First-principles data

Compound; Symmetry; Functional; Result
Cs3Y2BiSe6; C2/m; r2SCAN+rVV10; "Bader volume averaged over Cs sites 37.0 Å^3; Bader volume averaged over Y sites 15.6 Å^3; Bader volume averaged over Bi sites 24.0 Å^3; Bader volume averaged over Se sites 37.3 Å^3"
La2NiGa3; Fmmm; DFT-r2SCAN; "Bader volume averaged over La sites 23.7 Å^3; Bader volume averaged over Ni sites 20.1 Å^3; Bader volume averaged over Ga sites 23.3 Å^3"
SrZnAs2O7; #14; DFT-r2SCAN; "Bader volume averaged over Sr sites 17.1 Å^3; Bader volume averaged over Zn sites 10.2 Å^3; Bader volume averaged over As sites 7.5 Å^3; Bader volume averaged over O sites 15.5 Å^3"
Rh2Pt6Sn; #136; DFT-r2SCAN; "Bader volume averaged over Rh sites 14.1 Å^3; Bader volume averaged over Pt sites 16.1 Å^3; Bader volume averaged over Sn sites 12.9 Å^3"
Pt3GaB; #155; DFT-r2SCAN; "Bader volume averaged over Pt sites 18.2 Å^3; Bader volume averaged over Ga sites 12.6 Å^3; Bader volume averaged over B sites 6.0 Å^3"
Cs2PoOF4; Cmcm; DFT-r2SCAN; "Bader volume averaged over Cs sites 35.6 Å^3; Bader volume averaged over Po sites 20.7 Å^3; Bader volume averaged over O sites 19.6 Å^3; Bader volume averaged over F sites 17.5 Å^3"
KFeNpN3; #2; DFT-r2SCAN; "Bader volume averaged over K sites 21.1 Å^3; Bader volume averaged over Fe sites 10.3 Å^3; Bader volume averaged over Np sites 17.7 Å^3; Bader volume averaged over N sites 17.3 Å^3"
ScZrPd; #99; DFT-r2SCAN; "Bader volume averaged over Sc sites 12.0 Å^3; Bader volume averaged over Zr sites 22.4 Å^3; Bader volume averaged over Pd sites 24.9 Å^3"
LiMg2OsH7; #194; DFT-r2SCAN; "Bader volume averaged over Li sites 3.8 Å^3; Bader volume averaged over Mg sites 5.7 Å^3; Bader volume averaged over Os sites 20.4 Å^3; Bader volume averaged over H sites 9.4 Å^3"
LiAsTe2; #9; r2SCAN+rVV10; "Bader volume averaged over Li sites 4.1 Å^3; Bader volume averaged over As sites 23.1 Å^3; Bader volume averaged over Te sites 39.9 Å^3"
double perovskite LiNd2OsO6; -; DFT-r2SCAN; "Bader volume averaged over Li sites 2.9 Å^3; Bader volume averaged over Nd sites 15.9 Å^3; Bader volume averaged over Os sites 10.4 Å^3; Bader volume averaged over O sites 12.7 Å^3"
SnTe2; #61; r2SCAN+rVV10; "Bader volume averaged over Sn sites 26.8 Å^3; Bader volume averaged over Te sites 40.3 Å^3"
Mg2InSn; #123; DFT-r2SCAN; "Bader volume averaged over Mg sites 8.0 Å^3; Bader volume averaged over In sites 35.8 Å^3; Bader volume averaged over Sn sites 40.4 Å^3"
TiPtZnAl; F-43m; DFT-r2SCAN; "Bader volume averaged over Ti sites 9.9 Å^3; Bader volume averaged over Pt sites 26.9 Å^3; Bader volume averaged over Zn sites 15.3 Å^3; Bader volume averaged over Al sites 7.5 Å^3"
Sc8Fe2In; Imm2; DFT-r2SCAN; "Bader volume averaged over Sc sites 14.6 Å^3; Bader volume averaged over Fe sites 37.8 Å^3; Bader volume averaged over In sites 40.8 Å^3"
Y2ZrSi2; #127; DFT-r2SCAN; "Bader volume averaged over Y sites 16.6 Å^3; Bader volume averaged over Zr sites 23.6 Å^3; Bader volume averaged over Si sites 27.5 Å^3"
MnCu3Zn6; #11; DFT-r2SCAN; "Bader volume averaged over Mn sites 12.7 Å^3; Bader volume averaged over Cu sites 13.0 Å^3; Bader volume averaged over Zn sites 13.2 Å^3"
Ti2CrNiRh2Al2; P-4m2; DFT-r2SCAN; "Bader volume averaged over Ti sites 9.4 Å^3; Bader volume averaged over Cr sites 13.9 Å^3; Bader volume averaged over Ni sites 15.3 Å^3; Bader volume averaged over Rh sites 23.1 Å^3; Bader volume averaged over Al sites 7.4 Å^3"
PaS3; P21/m; r2SCAN+rVV10; "Bader volume averaged over Pa sites 18.3 Å^3; Bader volume averaged over S sites 24.8 Å^3"
cubic RbClO4; #216; DFT-r2SCAN; "Bader volume averaged over Rb sites 27.4 Å^3; Bader volume averaged over Cl sites 5.6 Å^3; Bader volume averaged over O sites 16.9 Å^3"
TaAu3Zn2; #123; DFT-r2SCAN; "Bader volume averaged over Ta sites 14.4 Å^3; Bader volume averaged over Au sites 19.8 Å^3; Bader volume averaged over Zn sites 11.6 Å^3"
CsTlSiSe3; #2; r2SCAN+rVV10; "Bader volume averaged over Cs sites 37.9 Å^3; Bader volume averaged over Tl sites 33.7 Å^3; Bader volume averaged over Si sites 8.6 Å^3; Bader volume averaged over Se sites 38.3 Å^3"
hexagonal Ge2Sb2Te5; -; r2SCAN+rVV10; "Bader volume averaged over Ge sites 20.2 Å^3; Bader volume averaged over Sb sites 25.6 Å^3; Bader volume averaged over Te sites 35.5 Å^3"
6H-perovskite Ba3ZnOs2O9; -; DFT-r2SCAN; "Bader volume averaged over Ba sites 21.7 Å^3; Bader volume averaged over Zn sites 8.6 Å^3; Bader volume averaged over Os sites 10.4 Å^3; Bader volume averaged over O sites 12.3 Å^3"